First-principles data

| Compound | Space group | System | Theory | Remark | Defect formation energy [eV] |
|---|---|---|---|---|---|
| Zr$_6$CO | R32 | neutral native C interstitial, 32-atom cell, from the pure elements | GAM | doubtful: it includes the strain energy of another functional's geometry | -0.2 |